Computed values

harmonic transition-state theory on optB88-vdW//rev-vdW-DF2 predicts that the Langmuir–Hinshelwood step BH₃* + F* → BH₂* + HF* on the (0001) surface of Ru precovered with 11.8 F per nm² (A = 1.02 nm²) (remark: the same calculation in rev-vdW-DF2 missed its lab check on clean surfaces' barriers; only an estimate, as no saddle converged) has a log10 of the site-normalized forward rate constant in s⁻¹ at unit coverages, 200 °C of -1.9, a log10 of the site-normalized forward rate constant in s⁻¹ at unit coverages, 300 °C of 0.7 and a log10 of the site-normalized forward rate constant in s⁻¹ at unit coverages, 400 °C of 2.6. DD-r²SCAN gives B on Si's site next to Mg on Si's site in 4H-SiC in P63mc (on the quasi-cubic site of Si and the quasi-cubic site of Si, net spin 1 μB at charge -2 and 0 μB at charge -3, in a metastable form at charge -3) (remark: the pair isn't bound at some charges; such values missed their lab check) a vertical emission energy for radiative electron capture at charge state -2 of 0.75 eV, a vertical electron photoionization energy of the defect in charge state -3 of 1.63 eV, a vertical PL energy, valence band hole captured by the defect at q = -3 of 1.87 eV and a vertical photoionization energy for hole emission from charge state -2 of 2.75 eV. r²SCAN predicts that C_Se in cubic ordered Mg₀.₁₂₅Zn₀.₈₇₅Se in F4̄3m, cubic (ordered alloy, 16e site, first shell of 3 Zn and 1 Mg atoms, mean neighbour distance 2.47 Å) (remark: the spin is unsure) has a m_loc(C), q = -1, PAW-sphere projection of 0.35 Bohr magnetons. r²SCAN gives InAlP₂:Te (space group P-4m2) with Te substituting 3.12% of P, [Te_P] = 6.8×10²⁰ cm⁻³ (long-range-ordered alloy, regularly spaced neutral dopants, constrained to the pristine r2SCAN cell, no SO coupling) (remark: the same calculation in HSE06 missed its lab check; the sampled k-points may miss some valleys) a Fermi level position above the VBM of 2.156 eV, an electron effective mass from the plasma frequency of 0.430 mₑ and a bare plasma frequency ω_p of 1.48 eV. r²SCAN with half a core hole predicts that an O atom (of a hydroxyl; neighbours In at 2.29 Å (which has 6 O), In at 2.40 Å (6 O), In at 2.44 Å (6 O); H at 0.981 Å; 0.98 Å from the defect) at interstitial H (charge +1; as a hydroxyl; nearest metals In at 2.5 Å, In at 2.7 Å, In at 2.9 Å, In at 3.2 Å and In at 3.3 Å) in a-InGaO (In:Ga = 3:1) (broadened by 1 eV, energy scale aligned to the experimental peak of ZnO) (remark: not checked against measurements; a learned potential made the glass) has a σ_peak (O K-edge absorption, 1st of 2 peaks) of 0.80 Mb and an O K-edge XAS intensity at the top of peak 2 of 2 (as a cross section) of 1.68 Mb. r²SCAN+rVV10//rev-vdW-DF2 gives the surface reaction (CH₃)₂NNH₂_ads → N(CH₃)₂_ads + NH₂_ads over Pt(111) (remark: the same calculation in rev-vdW-DF2 missed its lab check; no saddle was found on the path) an E_a along the proposed path (from the adsorbed reactant) of 0.58 eV and an apparent barrier along the proposed path, referenced to the gas-phase reactant of -1.41 eV. HSE06 predicts that vanadium incorporated on the titanium sublattice in anatase titanium dioxide (charge 0, spin 1/2, about Cs symmetry, nucleus: O with 2 Ti at 1.91 to 1.97 Å and 1 V at 1.95 Å, 1.95 Å from the atom with the most spin, mean of 2 alike) has a ¹⁷O hyperfine coupling (A_xx + A_yy + A_zz)/3 of 2.17 MHz, an anisotropic part b of the ¹⁷O hyperfine interaction (A∥ = a_iso + 2b) of -3.65 MHz, a C_Q(¹⁷O) of -1.86 MHz, a quadrupolar asymmetry parameter η_Q of 0.36, a net unpaired spin inside the atomic Voronoi polyhedron of 0.016 electrons and a p contribution to the site's PAW-sphere spin magnetisation of 0.004 electrons. PBEsol on r²SCAN geometries gives the recoil ejection of N from the surface of bare TiN(111), ending in Ti (N atom 1.14 Å below the topmost atom, with 6 N-Ti bonds to the surface, recoil along the outward surface normal, 0.93 nm² cell, 0 K) (remark: not checked against measurements) an E_removal (neutral N to infinite separation, unrelaxed) of 9.49 eV.